DFT results

Q: What does r2SCAN ΔSCF on r2SCAN+rVV10 geometries give for a surface Hf atom (bonded to 5 O, and to Cl of the adsorbate; 0.9 Å below the adsorbate-free surface's top heavy atom; Hf-O 1.97 to 2.45 Å, Hf-adsorbate Cl 2.76 Å; one of 2 alike) beside reacted Si2Cl6 (split into Cl4Si2 (on O) and 2 × Cl (on Hf)) on clean m-HfO$_2$(001) (coverage = 0.95/nm2) (remark: its lab check passed, but had no case like this; the surface is metastable, as it has a lower form; other products may be lower; less sure for a transition metal in a compound)?
A: The ΔBE(Hf 4f7/2) vs. the substrate peak is -0.30 eV, the initial-state component of the Hf 4f7/2 binding energy shift with respect to the substrate line is -0.44 eV and the core-hole screening contribution to the Hf 4f7/2 BE shift relative to the substrate signal is 0.14 eV.